- lone iridium adatom on suspended monolayer 1H-WS2 with one W and three of its coordinating S atoms missing, cut from the upper surface: r2SCAN+rVV10 (remark: this method missed its lab check) E_sheet + E_free atom − E_sheet+atom at the most stable site 8.26 eV, energy of the Ir atom at its global minimum site, bulk Ir as reference -0.68 eV, energy relative to an adatom on the pristine sheet at its deepest site -5.45 eV
- monoclinic zirconium(IV) oxide (space group P21/c), Al_Zr–V_O, charge +1, on the O site with 3 Zr at 2.05 to 2.16 Å, atom: O with 1 Al at 1.92 Å and 2 Zr at 2.05 to 2.09 Å, 1.9 Å from the defect: PBEsol ΔSCF on r2SCAN geometries (remark: such values missed their lab check) O 1s BE shift referenced to the same crystallographic site in the pristine host 0.31 eV, ΔEB(O 1s) relative to the perfect-crystal O site average 0.09 eV
- clean NiSi(010) slab (Miller indices referred to the Pnma cell with b shortest), C atom (bonded to 2 O and C, and to Si of the surface) of intact adsorbed acetic acid, coverage 0.89 per nm²: r2SCAN ΔSCF on r2SCAN+rVV10 geometries (remark: not checked against measurements; the thin slab distorts; the surface is metastable, as it has a lower form; at best metastable, as a reacted form is lower) C 1s binding energy shift with respect to C bound to 2 O and another C in gaseous AcOH (adsorbate-free surface's work function added) -3.69 eV, initial-state part of the C 1s XPS chemical shift relative to carbon with 2 O and one C as bonded neighbors in AcOH vapor (work function of the surface before adsorption added) 0.01 eV, core-hole screening contribution to the C 1s XPS shift from C coordinated to 2 O and C in AcOH vapor with the pre-adsorption surface work function added -3.70 eV
- cyclic surface species [C(C(CH3)2)CHCHC(CH2)CHCH] on Ru(0001): detailed balance with unit sticking on rev-vdW-DF2 (remark: this method missed its lab check on binding energies) log10(kd/s⁻¹) for desorption at 200 °C -27.6, log10(kd/s⁻¹) for desorption at 300 °C -19.2, log10(kd/s⁻¹) for desorption at 400 °C -13.4
- cubic copper (Cu) (space group Fm-3m), in compression along [100], other stresses relaxed: RPBE (remark: not checked against measurements) theoretical compressive strength at the first true-stress peak 3.14 GPa, engineering compression strain ε_peak corresponding to the peak stress 8.8 %
- adsorbate-free Pt(111) surface, ordered monolayer of the thiol C8H18S (R-SH → RS* + ½ H2, R = octyl): optB88-vdW on rev-vdW-DF2 geometries (remark: this kind of calculation missed its lab check) packing density with the lowest energy per molecule among 3.75, 4.28 and 5 3.75 molecules/nm²
- the gas-phase protolysis GeCl4 + HI → GeCl3I + HCl: transition-state theory with Eckart tunneling on r2SCAN-D4//ωB97X-D3(BJ) (remark: the same calculation in ωB97M-V missed its lab check on rates) common logarithm of the high-pressure limiting rate coefficient in cm³ molecule⁻¹ s⁻¹ at 100 °C -29.4, common logarithm of the high-pressure limiting rate coefficient in cm³ molecule⁻¹ s⁻¹ at 200 °C -25.9, common logarithm of the high-pressure limiting rate coefficient in cm³ molecule⁻¹ s⁻¹ at 300 °C -23.5, common logarithm of the high-pressure limiting rate coefficient in cm³ molecule⁻¹ s⁻¹ at 400 °C -21.9
- bare Ir(111) slab, C atom (in C6H18HfN3; bonded to 3 H and N; C-N 1.47 Å; one of 5 alike) of the adsorbed product of the step Hf(NMe2)4 → Hf(NMe2)3* + NMe2*, coverage 0.98 per nm²: RPBE ΔSCF on r2SCAN+rVV10 geometries (remark: not checked against measurements; the product may have lower forms) C 1s core-level shift relative to C bonded to 3 H and N in gas-phase Hf(NMe2)4 (adsorbate-free surface's work function added) -0.28 eV
- bare m-HfO2(-111) surface, surface Hf atom (bonded to 6 O, and to N of the adsorbate; 1.2 Å below the adsorbate-free surface's top heavy atom) beside reacted SiMe3(NHSiMe3) (split into C3H9Si (on O) and C3H10NSi (on Hf)), coverage 0.76 per nm²: r2SCAN ΔSCF on r2SCAN+rVV10 geometries (remark: its lab check passed, but had no case like this; other products may be lower; less sure for a transition metal in a compound) Hf 4f7/2 relative binding energy (substrate line set to zero) -0.32 eV, initial-state part of BE(Hf 4f7/2) − BE(substrate Hf 4f7/2) -0.34 eV, final-state contribution to the Hf 4f7/2 core-level shift relative to the substrate peak 0.02 eV
- cubic wolfram (W) (space group Im-3m), freestanding (110) thin film (t = 1.79 nm), 8 atomic layers, 300 K, current along [1-1-1]: DFT (r2SCAN) (remark: not checked against measurements) ballistic conductance per width G/W at -0.2 eV relative to the Fermi level 21.2 G₀/nm, ballistic conductance per width G/W at -0.1 eV relative to the Fermi level 22.1 G₀/nm, ballistic conductance per width G/W at +0.1 eV relative to the Fermi level 25.3 G₀/nm, ballistic conductance per width G/W at +0.2 eV relative to the Fermi level 27.3 G₀/nm
- amorphous In-Zn mixed oxide with a molar In-to-Zn ratio of 1:1, O atom (bonded to 1 In and 2 Zn; to 1 In and 3 Zn without the defect; 2.97 Å from the defect) at an O vacancy (charge 0; the missing O was bonded to 3 In and 1 Zn; nearest metals In at 2.0 Å, In at 2.4 Å, Zn at 2.6 Å, In at 2.8 Å and Zn at 3.4 Å): DFT (r2SCAN) (remark: such values missed their lab check; a learned potential made the glass) ¹⁷O quadrupolar coupling constant C_Q 4.17 MHz, EFG asymmetry parameter η 0.52
- Σ21 (4-21)[11-2] symmetric tilt grain boundary in rock-salt HfN: DFT (r2SCAN) largest cavity radius, center to nearest nucleus 2.11 Å
- Hf(OMe)4 adsorbed on bare β-Mo2N(001), coverage 0.69 per nm², intact: r2SCAN+rVV10 (remark: the surface is metastable, as it has a lower form) surface deformation energy 0.51 eV, adsorbate deformation energy 2.96 eV, interaction term of the adsorption energy, with adsorbate and surface in their deformed geometries -7.76 eV, nonlocal vdW term of the adsorption energy -1.08 eV
- gas-phase reaction WOF4 + H2 → W(O)HF3 + HF: ωB97M(2)//PBE0-D3(BJ) (remark: not checked against measurements) ΔrH(298 K) 120.5 kJ mol⁻¹
- bare amorphous Al2O3, aniline adsorbed, 1.11 nm² cell: rev-vdW-DF2//r2SCAN+rVV10 (remark: this method missed its lab check on desorption; one patch of a glass that a learned potential made) molecular adsorption energy (negative if bound) -1.62 eV
- gaseous SiCl3, name: silicon trichloride: ωB97M-V without VV10//ωB97X-D3(BJ) (remark: not checked against measurements) static electronic polarizability (αxx + αyy + αzz)/3 10.3 Å3